Simulation summary

r2SCAN shifted to the HSE06 gap predicts that LiCa2IO6 (space group R-3) has an ordinary refractive index at 589 nm of 1.86 and a RI at 589 nm (along c) of 1.85.